Simulation summary

r2SCANh predicts that HgKP3O9 (P2_12_12_1, No. 19) has a clamped-ion dielectric permittivity ε(∞) of 2.60, a lowest Γ-point optical vibrational wavenumber of 36 cm⁻¹ and a frequency of the highest optical mode at the Γ point (LO–TO splitting included) of 1327 cm⁻¹.

HSEsol predicts that Er5Cs3P6S24 (Cc, No. 9) has a clamped-ion dielectric permittivity ε(∞) of 4.06.